First-principles data

| Compound | Symmetry | Case | Theory | Remark | Result |
|---|---|---|---|---|---|
| Sc5Ir4In | P4/mmm | - | DFT (PBEsol) | - | frequency of the lowest Γ-point optical mode (negative values denote imaginary frequencies) 43.34 cm-1 |
| NiTl2OsO6 | Fm-3m | Cr substituting for Ni, 1 in 4 | DFT (r2SCAN) | not the ground state; doubtful | total spin moment per cell 10 Bohr magnetons |